HSE06 run on theta-aluminium oxide, oxygen–aluminum divacancy, in its lowest form at each charge (remark: not checked against measurements) finished: change in defect formation energy at -1.5% volumetric strain under hydrostatic deformation, charge state -1, Fermi level at the VBM = -56 meV, change in defect formation energy at +1.5% volumetric strain under hydrostatic deformation, charge state -1, Fermi level at the VBM = 36 meV, ΔE_form (-2% biaxial strain, (001) plane, q = -1, E_F at VBM) = -445 meV, ΔE_form (+2% biaxial strain, (001) plane, q = -1, E_F at VBM) = 303 meV, change in defect formation energy at -1% strain under uniaxial stress along [100], charge state -1, Fermi level at the VBM = 13 meV, change in defect formation energy at +1% strain under uniaxial stress along [100], charge state -1, Fermi level at the VBM = -19 meV
PBEsol run on L12 Al3Sc in Pm-3m, Y on Al's site (remark: not checked against measurements) finished: hydrostatic strain-induced shift in formation energy at ΔV/V = -1.5% = 166 meV, hydrostatic strain-induced shift in formation energy at ΔV/V = +1.5% = -163 meV, change in defect formation energy at -2% biaxial strain in the (001) plane, most favorable orientation = 313 meV, change in defect formation energy at +2% biaxial strain in the (001) plane, most favorable orientation = -380 meV, change in defect formation energy at -1% strain under uniaxial stress along [100], most favorable orientation = 60 meV, change in defect formation energy at +1% strain under uniaxial stress along [100], most favorable orientation = -77 meV
HSE06 run on InGaZnO4 in P2/m, Ga on Zn's site next to N on O's site, with its cations ordered, in its lowest form at each charge (remark: not checked against measurements) finished: change in defect formation energy at -1.5% volumetric strain under hydrostatic deformation, charge state 0 = -13 meV, change in defect formation energy at +1.5% volumetric strain under hydrostatic deformation, charge state 0 = 15 meV, formation enthalpy change of the defect in charge state 0 with -2% equibiaxial strain in the (001) plane = -51 meV, formation enthalpy change of the defect in charge state 0 with +2% equibiaxial strain in the (001) plane = 76 meV, change in defect formation energy at -1% strain under uniaxial stress along [100], charge state 0 = -11 meV, change in defect formation energy at +1% strain under uniaxial stress along [100], charge state 0 = 12 meV
HSE06 run on 3C-carborundum in F-43m, No. 216, boron dopant on a carbon site, in its lowest form at each charge (remark: not checked against measurements) finished: change in defect formation energy at -1.5% volumetric strain under hydrostatic deformation, charge state 0 = 106 meV, change in defect formation energy at +1.5% volumetric strain under hydrostatic deformation, charge state 0 = -105 meV, change in defect formation energy at -2% biaxial strain in the (001) plane, most favorable orientation, charge state 0 = 77 meV, change in defect formation energy at +2% biaxial strain in the (001) plane, most favorable orientation, charge state 0 = -292 meV, ΔE_form (+1% strain, uniaxial stress ∥ [110], q = 0, most stable orientation) = -74 meV
HSE06 run on o-hafnium dioxide in Pca21, No. 29, silicon dopant on a hafnium site next to a fluorine dopant on an oxygen site, in its lowest form at each charge (remark: not checked against measurements) finished: change in defect formation energy at -1.5% volumetric strain under hydrostatic deformation, charge state -1, Fermi level at the VBM = 190 meV, change in defect formation energy at +1.5% volumetric strain under hydrostatic deformation, charge state -1, Fermi level at the VBM = -196 meV, ΔE_form (-2% biaxial strain, (001) plane, q = -1, E_F at VBM) = 234 meV, ΔE_form (+2% biaxial strain, (001) plane, q = -1, E_F at VBM) = -345 meV, change in defect formation energy at -1% strain under uniaxial stress along [100], charge state -1, Fermi level at the VBM = 28 meV, change in defect formation energy at +1% strain under uniaxial stress along [100], charge state -1, Fermi level at the VBM = -37 meV
HSE06 run on β-Si3N4 in P63/m, Mg on Si's site next to interstitial O, in its lowest form at each charge (remark: the supercell may bias an open shell's anisotropy; not checked against measurements) finished: change in defect formation energy at -1.5% volumetric strain under hydrostatic deformation, charge state -1, Fermi level at the VBM = 294 meV, change in defect formation energy at +1.5% volumetric strain under hydrostatic deformation, charge state -1, Fermi level at the VBM = -296 meV, ΔE_form (-2% biaxial strain, (001) plane, q = -1, E_F at VBM) = 479 meV, ΔE_form (+2% biaxial strain, (001) plane, q = -1, E_F at VBM) = -541 meV, E_form(ε = -1%) − E_form(ε = 0), uniaxial σ ∥ [100], q = -1, E_F = E_V, lowest-energy orientation = 50 meV, E_form(ε = +1%) − E_form(ε = 0), uniaxial σ ∥ [100], q = -1, E_F = E_V, lowest-energy orientation = -105 meV
HSE06 run on B4 zinc(II) oxide, phosphorus dopant on an oxygen site, in its lowest form at each charge (remark: not checked against measurements) finished: change in defect formation energy at -1.5% volumetric strain under hydrostatic deformation, charge state 0 = 190 meV, change in defect formation energy at +1.5% volumetric strain under hydrostatic deformation, charge state 0 = -186 meV, formation enthalpy change of the defect in charge state 0 with -2% equibiaxial strain in the (001) plane = 179 meV, formation enthalpy change of the defect in charge state 0 with +2% equibiaxial strain in the (001) plane = -353 meV, ΔE_form (-1% strain, uniaxial stress ∥ [100], q = 0, most stable orientation) = -3 meV, ΔE_form (+1% strain, uniaxial stress ∥ [100], q = 0, most stable orientation) = -55 meV
HSE06 run on ordered Hf0.5Zr0.5O2 in Pc, No. 7, hydrogen in an interstitial position next to a missing hafnium atom, an ordered alloy, in its lowest form at each charge (remark: not checked against measurements) finished: change in defect formation energy at -1.5% volumetric strain under hydrostatic deformation, charge state -3, Fermi level at the VBM = 139 meV, change in defect formation energy at +1.5% volumetric strain under hydrostatic deformation, charge state -3, Fermi level at the VBM = -142 meV, ΔE_form (-2% biaxial strain, (001) plane, q = -3, E_F at VBM) = 35 meV, ΔE_form (+2% biaxial strain, (001) plane, q = -3, E_F at VBM) = -178 meV, change in defect formation energy at -1% strain under uniaxial stress along [100], charge state -3, Fermi level at the VBM = -34 meV, change in defect formation energy at +1% strain under uniaxial stress along [100], charge state -3, Fermi level at the VBM = 22 meV
HSE06 run on cubic indium sesquioxide, aluminum dopant on an indium site, in its lowest form at each charge (remark: not checked against measurements) finished: change in defect formation energy at -1.5% volumetric strain under hydrostatic deformation, charge state 0 = -194 meV, change in defect formation energy at +1.5% volumetric strain under hydrostatic deformation, charge state 0 = 183 meV, change in defect formation energy at -2% biaxial strain in the (001) plane, most favorable orientation, charge state 0 = -260 meV, change in defect formation energy at +2% biaxial strain in the (001) plane, most favorable orientation, charge state 0 = 252 meV, ΔE_form (-1% strain, uniaxial stress ∥ [110], q = 0, most stable orientation) = -55 meV, ΔE_form (+1% strain, uniaxial stress ∥ [110], q = 0, most stable orientation) = 32 meV
HSE06 run on elemental silicon-I, fluorine in an interstitial position next to a substitutional arsenic atom, in its lowest form at each charge finished: change in defect formation energy at -1.5% volumetric strain under hydrostatic deformation, charge state 0 = 89 meV, change in defect formation energy at +1.5% volumetric strain under hydrostatic deformation, charge state 0 = -87 meV, change in defect formation energy at -2% biaxial strain in the (001) plane, most favorable orientation, charge state 0 = 149 meV, change in defect formation energy at +2% biaxial strain in the (001) plane, most favorable orientation, charge state 0 = -146 meV, ΔE_form (-1% strain, uniaxial stress ∥ [110], q = 0, most stable orientation) = 32 meV, ΔE_form (+1% strain, uniaxial stress ∥ [110], q = 0, most stable orientation) = -37 meV
HSE06 run on wurtzite gallium(III) nitride, palladium dopant on a gallium site, in its lowest form at each charge (remark: a doubtful electronic state; not checked against measurements) finished: change in defect formation energy at -1.5% volumetric strain under hydrostatic deformation, charge state -1, Fermi level at the VBM = 124 meV, change in defect formation energy at +1.5% volumetric strain under hydrostatic deformation, charge state -1, Fermi level at the VBM = -121 meV, ΔE_form (+2% biaxial strain, (001) plane, q = -1, E_F at VBM) = -395 meV, E_form(ε = -1%) − E_form(ε = 0), uniaxial σ ∥ [100], q = -1, E_F = E_V, lowest-energy orientation = -32 meV, E_form(ε = +1%) − E_form(ε = 0), uniaxial σ ∥ [100], q = -1, E_F = E_V, lowest-energy orientation = -117 meV
HSE06 run on zinc-blende GaAs in F-43m, vacancy of As next to a vacancy of Ga, in its lowest form at each charge finished: change in defect formation energy at -1.5% volumetric strain under hydrostatic deformation, charge state +1, Fermi level at the VBM = 18 meV, change in defect formation energy at +1.5% volumetric strain under hydrostatic deformation, charge state +1, Fermi level at the VBM = -40 meV, change in defect formation energy at -2% biaxial strain in the (001) plane, most favorable orientation, charge state +1, Fermi level at the VBM = -48 meV, change in defect formation energy at +2% biaxial strain in the (001) plane, most favorable orientation, charge state +1, Fermi level at the VBM = -29 meV, E_form(ε = -1%) − E_form(ε = 0), uniaxial σ ∥ [110], q = +1, E_F = E_V, lowest-energy orientation = 33 meV, E_form(ε = +1%) − E_form(ε = 0), uniaxial σ ∥ [110], q = +1, E_F = E_V, lowest-energy orientation = -21 meV
HSE06 run on rutile stannic oxide in P42/mnm, No. 136, missing oxygen atom next to an indium dopant on a tin site, in its lowest form at each charge (remark: not checked against measurements) finished: change in defect formation energy at -1.5% volumetric strain under hydrostatic deformation, charge state +1, Fermi level at the VBM = 75 meV, change in defect formation energy at +1.5% volumetric strain under hydrostatic deformation, charge state +1, Fermi level at the VBM = -85 meV, ΔE_form (-2% biaxial strain, (001) plane, q = +1, E_F at VBM) = 34 meV, ΔE_form (+2% biaxial strain, (001) plane, q = +1, E_F at VBM) = -107 meV, change in defect formation energy at -1% strain under uniaxial stress along [100], charge state +1, Fermi level at the VBM = 0 meV, change in defect formation energy at +1% strain under uniaxial stress along [100], charge state +1, Fermi level at the VBM = -11 meV
HSE06 run on α-quartz SiO2 in P3221, Fe on Si's site, in its lowest form at each charge (remark: the supercell may bias an open shell's anisotropy; not checked against measurements) finished: change in defect formation energy at -1.5% volumetric strain under hydrostatic deformation, charge state -1, Fermi level at the VBM = 44 meV, change in defect formation energy at +1.5% volumetric strain under hydrostatic deformation, charge state -1, Fermi level at the VBM = -44 meV, ΔE_form (-2% biaxial strain, (001) plane, q = -1, E_F at VBM) = 125 meV, ΔE_form (+2% biaxial strain, (001) plane, q = -1, E_F at VBM) = -135 meV, E_form(ε = -1%) − E_form(ε = 0), uniaxial σ ∥ [100], q = -1, E_F = E_V, lowest-energy orientation = 5 meV, E_form(ε = +1%) − E_form(ε = 0), uniaxial σ ∥ [100], q = -1, E_F = E_V, lowest-energy orientation = -57 meV
HSE06 run on wurtzite AlN in P63mc, vacancy of Al next to a vacancy of N, in its lowest form at each charge (remark: not checked against measurements) finished: change in defect formation energy at -1.5% volumetric strain under hydrostatic deformation, charge state 0 = 156 meV, change in defect formation energy at +1.5% volumetric strain under hydrostatic deformation, charge state 0 = -174 meV, formation enthalpy change of the defect in charge state 0 with -2% equibiaxial strain in the (001) plane = 334 meV, formation enthalpy change of the defect in charge state 0 with +2% equibiaxial strain in the (001) plane = -547 meV, ΔE_form (-1% strain, uniaxial stress ∥ [100], q = 0, most stable orientation) = 60 meV, ΔE_form (+1% strain, uniaxial stress ∥ [100], q = 0, most stable orientation) = -107 meV
HSE06 run on zinc-blende boron monoarsenide, hydrogen in an interstitial position, in its lowest form at each charge (remark: not checked against measurements) finished: change in defect formation energy at -1.5% volumetric strain under hydrostatic deformation, charge state -1, Fermi level at the VBM = 87 meV, change in defect formation energy at +1.5% volumetric strain under hydrostatic deformation, charge state -1, Fermi level at the VBM = -87 meV, change in defect formation energy at -2% biaxial strain in the (001) plane, most favorable orientation, charge state -1, Fermi level at the VBM = 58 meV, change in defect formation energy at +2% biaxial strain in the (001) plane, most favorable orientation, charge state -1, Fermi level at the VBM = -380 meV, E_form(ε = -1%) − E_form(ε = 0), uniaxial σ ∥ [110], q = -1, E_F = E_V, lowest-energy orientation = -52 meV, E_form(ε = +1%) − E_form(ε = 0), uniaxial σ ∥ [110], q = -1, E_F = E_V, lowest-energy orientation = -119 meV
HSE06 run on zirconium orthosilicate in I41/amd, No. 141, hydrogen in an interstitial position next to a missing oxygen atom, in its lowest form at each charge (remark: not checked against measurements) finished: change in defect formation energy at -1.5% volumetric strain under hydrostatic deformation, charge state -3, Fermi level at the VBM = 120 meV, change in defect formation energy at +1.5% volumetric strain under hydrostatic deformation, charge state -3, Fermi level at the VBM = -153 meV, ΔE_form (-2% biaxial strain, (001) plane, q = -3, E_F at VBM) = 19 meV, ΔE_form (+2% biaxial strain, (001) plane, q = -3, E_F at VBM) = -189 meV, E_form(ε = -1%) − E_form(ε = 0), uniaxial σ ∥ [100], q = -3, E_F = E_V, lowest-energy orientation = -24 meV, E_form(ε = +1%) − E_form(ε = 0), uniaxial σ ∥ [100], q = -3, E_F = E_V, lowest-energy orientation = -65 meV
RPBE run on fcc cobalt metal, substitutional nickel atom (remark: this method missed its lab check) finished: hydrostatic strain-induced shift in formation energy at ΔV/V = -1.5% = -2 meV, hydrostatic strain-induced shift in formation energy at ΔV/V = +1.5% = 2 meV, strain-induced change in formation energy, (111) biaxial strain of -2% = -4 meV, strain-induced change in formation energy, (111) biaxial strain of +2% = 4 meV, ΔE^f (σ ∥ [100], ε = -1%) = -1 meV, ΔE^f (σ ∥ [100], ε = +1%) = 0 meV
PBEsol run on C54 TiSi2 in Fddd, Be on Ti's site (remark: not checked against measurements) finished: hydrostatic strain-induced shift in formation energy at ΔV/V = -1.5% = -43 meV, hydrostatic strain-induced shift in formation energy at ΔV/V = +1.5% = 34 meV, strain-induced change in formation energy, (001) biaxial strain of -2% = -189 meV, ΔE^f (σ ∥ [100], ε = -1%) = -60 meV, ΔE^f (σ ∥ [100], ε = +1%) = 48 meV
HSE06 run on zinc-blende GaP in F-43m, W on Ga's site, in its lowest form at each charge (remark: not checked against measurements) finished: change in defect formation energy at -1.5% volumetric strain under hydrostatic deformation, charge state 0 = 20 meV, change in defect formation energy at +1.5% volumetric strain under hydrostatic deformation, charge state 0 = -18 meV, change in defect formation energy at -2% biaxial strain in the (001) plane, most favorable orientation, charge state 0 = -16 meV, change in defect formation energy at +2% biaxial strain in the (001) plane, most favorable orientation, charge state 0 = -63 meV, ΔE_form (-1% strain, uniaxial stress ∥ [110], q = 0, most stable orientation) = -3 meV, ΔE_form (+1% strain, uniaxial stress ∥ [110], q = 0, most stable orientation) = -14 meV
HSE06 run on zircon-type hafnium orthosilicate, hydrogen in an interstitial position next to a boron dopant on a silicon site, in its lowest form at each charge (remark: not checked against measurements) finished: change in defect formation energy at -1.5% volumetric strain under hydrostatic deformation, charge state 0 = -60 meV, change in defect formation energy at +1.5% volumetric strain under hydrostatic deformation, charge state 0 = 46 meV, formation enthalpy change of the defect in charge state 0 with -2% equibiaxial strain in the (001) plane = -45 meV, formation enthalpy change of the defect in charge state 0 with +2% equibiaxial strain in the (001) plane = -21 meV, ΔE_form (-1% strain, uniaxial stress ∥ [100], q = 0, most stable orientation) = -45 meV, ΔE_form (+1% strain, uniaxial stress ∥ [100], q = 0, most stable orientation) = -40 meV
PBEsol run on bcc wolfram, substitutional indium atom (remark: this method missed its lab check) finished: hydrostatic strain-induced shift in formation energy at ΔV/V = -1.5% = 98 meV, hydrostatic strain-induced shift in formation energy at ΔV/V = +1.5% = -101 meV, strain-induced change in formation energy, (110) biaxial strain of -2% = 142 meV, strain-induced change in formation energy, (110) biaxial strain of +2% = -171 meV, ΔE^f (σ ∥ [100], ε = -1%) = 22 meV, ΔE^f (σ ∥ [100], ε = +1%) = -37 meV
PBEsol run on nickel disilicide in Fm-3m, No. 225, indium dopant on a silicon site (remark: not checked against measurements) finished: hydrostatic strain-induced shift in formation energy at ΔV/V = -1.5% = 128 meV, hydrostatic strain-induced shift in formation energy at ΔV/V = +1.5% = -124 meV, strain-induced change in formation energy, (001) biaxial strain of -2% = 124 meV, strain-induced change in formation energy, (001) biaxial strain of +2% = -55 meV, ΔE^f (σ ∥ [100], ε = -1%) = 18 meV, ΔE^f (σ ∥ [100], ε = +1%) = -10 meV
HSE06 run on zinc-blende SiGe in F-43m, Y on Si's site, an ordered alloy, in its lowest form at each charge (remark: not checked against measurements) finished: change in defect formation energy at -1.5% volumetric strain under hydrostatic deformation, charge state +1, Fermi level at the VBM = 104 meV, change in defect formation energy at +1.5% volumetric strain under hydrostatic deformation, charge state +1, Fermi level at the VBM = -108 meV, change in defect formation energy at -2% biaxial strain in the (001) plane, most favorable orientation, charge state +1, Fermi level at the VBM = 157 meV, change in defect formation energy at +2% biaxial strain in the (001) plane, most favorable orientation, charge state +1, Fermi level at the VBM = -183 meV, E_form(ε = -1%) − E_form(ε = 0), uniaxial σ ∥ [110], q = +1, E_F = E_V, lowest-energy orientation = 91 meV, E_form(ε = +1%) − E_form(ε = 0), uniaxial σ ∥ [110], q = +1, E_F = E_V, lowest-energy orientation = -68 meV
PBEsol run on B31 nickel monosilicide, platinum dopant on a nickel site (remark: not checked against measurements) finished: hydrostatic strain-induced shift in formation energy at ΔV/V = -1.5% = 123 meV, hydrostatic strain-induced shift in formation energy at ΔV/V = +1.5% = -115 meV, strain-induced change in formation energy, (001) biaxial strain of -2% = 172 meV, strain-induced change in formation energy, (001) biaxial strain of +2% = -140 meV, ΔE^f (σ ∥ [100], ε = -1%) = 31 meV, ΔE^f (σ ∥ [100], ε = +1%) = -28 meV
HSE06 run on β-gallia, arsenic dopant on an oxygen site, in its lowest form at each charge (remark: not checked against measurements) finished: change in defect formation energy at -1.5% volumetric strain under hydrostatic deformation, charge state +1, Fermi level at the VBM = 303 meV, change in defect formation energy at +1.5% volumetric strain under hydrostatic deformation, charge state +1, Fermi level at the VBM = -304 meV, ΔE_form (-2% biaxial strain, (001) plane, q = +1, E_F at VBM) = 821 meV, ΔE_form (+2% biaxial strain, (001) plane, q = +1, E_F at VBM) = -786 meV, change in defect formation energy at -1% strain under uniaxial stress along [100], charge state +1, Fermi level at the VBM = 126 meV, change in defect formation energy at +1% strain under uniaxial stress along [100], charge state +1, Fermi level at the VBM = -125 meV
HSE06 run on monoclinic zirconium oxide, germanium dopant on a zirconium site, in its lowest form at each charge (remark: not checked against measurements) finished: change in defect formation energy at -1.5% volumetric strain under hydrostatic deformation, charge state 0 = -69 meV, change in defect formation energy at +1.5% volumetric strain under hydrostatic deformation, charge state 0 = 56 meV, formation enthalpy change of the defect in charge state 0 with -2% equibiaxial strain in the (001) plane = -434 meV, formation enthalpy change of the defect in charge state 0 with +2% equibiaxial strain in the (001) plane = 273 meV, change in defect formation energy at -1% strain under uniaxial stress along [100], charge state 0 = -31 meV, change in defect formation energy at +1% strain under uniaxial stress along [100], charge state 0 = 34 meV
HSE06 run on B3 aluminium arsenide, oxygen dopant on an arsenic site next to a carbon dopant on an arsenic site, in its lowest form at each charge (remark: the pair may not be bound; not checked against measurements) finished: change in defect formation energy at -1.5% volumetric strain under hydrostatic deformation, charge state -2, Fermi level at the VBM = -383 meV, change in defect formation energy at +1.5% volumetric strain under hydrostatic deformation, charge state -2, Fermi level at the VBM = 364 meV, change in defect formation energy at -2% biaxial strain in the (001) plane, most favorable orientation, charge state -2, Fermi level at the VBM = -954 meV, change in defect formation energy at +2% biaxial strain in the (001) plane, most favorable orientation, charge state -2, Fermi level at the VBM = 133 meV, E_form(ε = -1%) − E_form(ε = 0), uniaxial σ ∥ [110], q = -2, E_F = E_V, lowest-energy orientation = -314 meV, E_form(ε = +1%) − E_form(ε = 0), uniaxial σ ∥ [110], q = -2, E_F = E_V, lowest-energy orientation = -14 meV
HSE06 run on diamond-cubic Ge in Fd-3m, interstitial H, in its lowest form at each charge finished: change in defect formation energy at -1.5% volumetric strain under hydrostatic deformation, charge state +1, Fermi level at the VBM = 86 meV, change in defect formation energy at +1.5% volumetric strain under hydrostatic deformation, charge state +1, Fermi level at the VBM = -83 meV, change in defect formation energy at -2% biaxial strain in the (001) plane, most favorable orientation, charge state +1, Fermi level at the VBM = 248 meV, change in defect formation energy at +2% biaxial strain in the (001) plane, most favorable orientation, charge state +1, Fermi level at the VBM = 31 meV, E_form(ε = -1%) − E_form(ε = 0), uniaxial σ ∥ [110], q = +1, E_F = E_V, lowest-energy orientation = 90 meV, E_form(ε = +1%) − E_form(ε = 0), uniaxial σ ∥ [110], q = +1, E_F = E_V, lowest-energy orientation = -7 meV
HSE06 run on cubic scandium(III) oxide, zirconium dopant on a scandium site, in its lowest form at each charge (remark: not checked against measurements) finished: change in defect formation energy at -1.5% volumetric strain under hydrostatic deformation, charge state +1, Fermi level at the VBM = 31 meV, change in defect formation energy at +1.5% volumetric strain under hydrostatic deformation, charge state +1, Fermi level at the VBM = -28 meV, change in defect formation energy at -2% biaxial strain in the (001) plane, most favorable orientation, charge state +1, Fermi level at the VBM = 110 meV, change in defect formation energy at +2% biaxial strain in the (001) plane, most favorable orientation, charge state +1, Fermi level at the VBM = 43 meV, E_form(ε = -1%) − E_form(ε = 0), uniaxial σ ∥ [110], q = +1, E_F = E_V, lowest-energy orientation = 22 meV, E_form(ε = +1%) − E_form(ε = 0), uniaxial σ ∥ [110], q = +1, E_F = E_V, lowest-energy orientation = 8 meV
HSE06 run on hexagonal lanthanum(III) oxide in P-3m1, No. 164, antimony dopant on a lanthanum site, in its lowest form at each charge (remark: not checked against measurements) finished: change in defect formation energy at -1.5% volumetric strain under hydrostatic deformation, charge state +2, Fermi level at the VBM = 12 meV, change in defect formation energy at +1.5% volumetric strain under hydrostatic deformation, charge state +2, Fermi level at the VBM = -25 meV, ΔE_form (-2% biaxial strain, (001) plane, q = +2, E_F at VBM) = -230 meV, ΔE_form (+2% biaxial strain, (001) plane, q = +2, E_F at VBM) = 323 meV, E_form(ε = -1%) − E_form(ε = 0), uniaxial σ ∥ [100], q = +2, E_F = E_V, lowest-energy orientation = 35 meV, E_form(ε = +1%) − E_form(ε = 0), uniaxial σ ∥ [100], q = +2, E_F = E_V, lowest-energy orientation = 41 meV
PBEsol run on B2 RuAl in Pm-3m, Sb on Ru's site (remark: not checked against measurements) finished: hydrostatic strain-induced shift in formation energy at ΔV/V = -1.5% = 187 meV, hydrostatic strain-induced shift in formation energy at ΔV/V = +1.5% = -185 meV, strain-induced change in formation energy, (001) biaxial strain of -2% = 258 meV, strain-induced change in formation energy, (001) biaxial strain of +2% = -256 meV, ΔE^f (σ ∥ [100], ε = -1%) = 44 meV, ΔE^f (σ ∥ [100], ε = +1%) = -44 meV